First-principles data

Sr3CaSn4O12 (space group Pm), at 600 K by r2SCAN → ω at 50% κph accumulation 65 cm-1, ω at 90% κph accumulation 372 cm-1
MgNi2O3 (space group P-3m1), at 300 K by r2SCAN+U → ω at 50% κph accumulation 108 cm-1, ω at 90% κph accumulation 306 cm-1
3R-moly disulfide (space group R3m), absolute temperature 600 K by r2SCAN+rVV10 → ω at 50% κph accumulation 114 cm-1, ω at 90% κph accumulation 173 cm-1
CdCl2-type nickel(IV) oxide, absolute temperature 600 K by r2SCAN+U+rVV10 → ω at 50% κph accumulation 183 cm-1, ω at 90% κph accumulation 345 cm-1
monoclinic SrCuInSe3 (space group P21/m), absolute temperature 300 K by r2SCAN+rVV10 → ω at 50% κph accumulation 34 cm-1, ω at 90% κph accumulation 108 cm-1
Fe2SiO4 (space group Pnma), at 600 K by r2SCAN+U → ω at 50% κph accumulation 75 cm-1, ω at 90% κph accumulation 277 cm-1
orthorhombic manganese(II) orthogermanate (space group Pbam), absolute temperature 600 K by r2SCAN+U → ω at 50% κph accumulation 95 cm-1, ω at 90% κph accumulation 301 cm-1
triclinic BiZrO4 (space group P-1), absolute temperature 600 K by r2SCAN → ω at 50% κph accumulation 47 cm-1, ω at 90% κph accumulation 284 cm-1